formula  case  theory  remark  result
thermal ALD of Mo on Mo(110) from Mo((CH3)3CN)2(N(CH3)2)2, then H2O2  doses: 10 Pa for 2 s then 100 Pa for 10 s, with 5 s purges  a mean-field microkinetic model on rev-vdW-DF2 (worse than guessing on published processes)  this model missed its lab check; the model has no sink for the precursor's carbon, so any that stays limits growth; saturation is unsure, as dense layers rebuild the surface; no growth of Mo, with solid MoO2 favoured; that may be false, as this functional puts deposition too far uphill  net Mo loading per cycle at T = 100 °C 0.00 atoms/nm²; net Mo loading per cycle at T = 200 °C 0.00 atoms/nm²; net Mo loading per cycle at T = 300 °C 0.00 atoms/nm²; net Mo loading per cycle at T = 400 °C 0.00 atoms/nm²
amorphous SiO₂ with 4.1 OH/nm²  reaction O-H* + CoCp2 → O-Co(C5H5)* + CpH (CoCp2 = bis(cyclopentadienyl)cobalt) at a full inhibitor layer of bis(dimethylamino)dimethylsilane (bound by SiMe2(NMe2)2 + H* → SiC4H12N* + C2H7N; 2.1 per nm²), less one molecule per cell,, at a gas pressure of 10 Pa, in a 1.45 nm² simulation cell  transition-state theory on r²SCAN+rVV10  not checked against measurements; from a constrained structure, not a true saddle; one patch of a glass that a learned potential made; the reference layer relaxed to a lower form; the slab has a lower form; with estimated vibrations  log10 of the net rate per site in s⁻¹ at 150 °C, ignoring competing reactions -10.0; log10 of the net rate per site in s⁻¹ at 250 °C, ignoring competing reactions -8.3; log10 of the net rate per site in s⁻¹ at 350 °C, ignoring competing reactions -7.1
thermal (plasma-free) ALD of Ir on Ir(211), Ir(acac)(CO)₂ + H₂ chemistry  doses: 10 Pa for 2 s then 100 Pa for 10 s, with 5 s purges, acac: acetylacetonate  a mean-field microkinetic model on r²SCAN+rVV10//rev-vdW-DF2 (worse than guessing on published processes)  this model missed its lab check; every site acts as a step edge in the model; the precursor already loosens a ligand as it lands; the model has no sink for the precursor's carbon, so any that stays limits growth; no growth of Ir, with solid C favoured; that may be false, as this functional puts deposition too far uphill; not yet steady  net Ir loading per cycle at T = 100 °C 0.032 atoms/nm²
reaction Ru(EtCp)(dmpd)* → Ru(CH3C(CH)CHC(CH2)CH3)(EtCp)* + H* on Ru(0001) precovered with 1.3 dmpd per nm²  1.59 nm² cell, dmpd: 2,4-dimethylpentadienyl  rev-vdW-DF2  -  stretched C-H bond length in the TS geometry (bond breaking) 1.46 Å; modulus of the imaginary harmonic frequency of the transition structure on a rigid slab 754 cm-1; transition-state net Bader charge of the adsorbate -0.44 e; change in forward activation energy on including zero-point energy -0.24 eV